Calculated properties

crystal & space group & functional & remark & result \\
\hline
In$_2$Y$_4$O & P2$_1$/m & DFT-r2SCAN & without scattering by electrons or spins; metallic, and in good metals electrons carry most of the heat; the lattice part leaves out scattering by electrons, so may be too high & lattice thermal conductivity along a at 300 K by the Boltzmann equation in r2SCAN 1.95 W/(m K); lattice thermal conductivity along b at 300 K by the Boltzmann equation in r2SCAN 1.68 W/(m K); lattice thermal conductivity along c at 300 K by the Boltzmann equation in r2SCAN 2.49 W/(m K); mean lattice thermal conductivity with one isotope of each element at 300 K by the Boltzmann equation in r2SCAN 2.03 W/(m K); lattice thermal conductivity in r2SCAN at 300 K in the best direction 2.50 W/(m K) \\
Ti$_4$K$_2$O$_9$ & C2/m & DFT-r2SCAN & - & lattice thermal conductivity along a at 300 K by the Boltzmann equation in r2SCAN 1.20 W/(m K); lattice thermal conductivity along b at 300 K by the Boltzmann equation in r2SCAN 4.17 W/(m K); lattice thermal conductivity along c at 300 K by the Boltzmann equation in r2SCAN 2.22 W/(m K); free path beyond which half of the heat is carried at 300 K by the Boltzmann equation in r2SCAN 6.4 nm; mean lattice thermal conductivity with one isotope of each element at 300 K by the Boltzmann equation in r2SCAN 2.51 W/(m K); share of the heat-carrying phonons' scattering that is by four-phonon collisions at 300 K by the Boltzmann equation in r2SCAN 10.4 % \\
Ru$_2$Sc$_7$Te$_2$ & Imm2 & DFT-r2SCAN & without scattering by electrons or spins; metallic, and in good metals electrons carry most of the heat; the lattice part leaves out scattering by electrons, so may be too high & lattice thermal conductivity along a at 300 K by the Boltzmann equation in r2SCAN 2.17 W/(m K); lattice thermal conductivity along b at 300 K by the Boltzmann equation in r2SCAN 1.66 W/(m K); lattice thermal conductivity along c at 300 K by the Boltzmann equation in r2SCAN 1.80 W/(m K); mean lattice thermal conductivity with one isotope of each element at 300 K by the Boltzmann equation in r2SCAN 1.89 W/(m K); lattice thermal conductivity in its best direction at 300 K by the Boltzmann equation in r2SCAN 2.17 W/(m K) \\
tetragonal VSmO$_4$ & I4$_1$/amd & DFT-r2SCAN & - & lattice thermal conductivity along a at 300 K by the Boltzmann equation in r2SCAN 8.20 W/(m K); lattice thermal conductivity along b at 300 K by the Boltzmann equation in r2SCAN 8.20 W/(m K); lattice thermal conductivity along c at 300 K by the Boltzmann equation in r2SCAN 10.43 W/(m K); free path beyond which half of the heat is carried at 300 K by the Boltzmann equation in r2SCAN 43.4 nm; mean lattice thermal conductivity with one isotope of each element at 300 K by the Boltzmann equation in r2SCAN 9.04 W/(m K); share of the heat-carrying phonons' scattering that is by four-phonon collisions at 300 K by the Boltzmann equation in r2SCAN 6.3 % \\